DFT results

MgTl2SnTe4 in I-42m, no. 121, neutral interstitial Sn, periodic cell with 32 atoms; HSE06 hybrid DFT; computed largest E_g near the Fermi energy 0.458 eV; computed occupied-unoccupied gap 0.458 eV
Ga4Al2PAs5 in R3, no. 146, neutral Al vacancy (site 2 of 2), periodic cell with 48 atoms; HISS; computed largest E_g near the Fermi energy 1.086 eV; maximum local spin moment 0.324 μ_B
ordered Mg0.25Cd0.75Te in I-42m, no. 121, substitutional Zn on the Cd site (site 1 of 2), 1 out of 12; DFT (PBEsol); computed largest E_g near the Fermi energy 1.079 eV; computed occupied-unoccupied gap 1.079 eV
MgMn2SnO6 in R3, no. 146, neutral Sn-on-Mn antisite (site 1 of 2), periodic cell with 40 atoms; HSE06 hybrid DFT (remark: doubtful); computed largest E_g near the Fermi energy 1.199 eV
Mg2ScTaO6 in R3, no. 146, neutral O vacancy (site 2 of 2), periodic cell with 40 atoms; DD-r2SCANH; computed largest E_g near the Fermi energy 3.745 eV; computed occupied-unoccupied gap 3.210 eV
Ga2Al3P3Sb2 in Imm2, no. 44; TASK; computed largest E_g near the Fermi energy 1.655 eV; computed occupied-unoccupied gap 1.655 eV
Ca2LaNbO6 in R3, no. 146, substitutional Ta on the Nb site, 1 out of 4; rMS-RPBEl; computed largest E_g near the Fermi energy 4.076 eV; computed occupied-unoccupied gap 4.076 eV
Ba2CdH6 in I4/mmm, no. 139, neutral Ba vacancy, periodic cell with 45 atoms; r2SCAN meta-GGA; computed largest E_g near the Fermi energy 1.957 eV; computed occupied-unoccupied gap 0.000 eV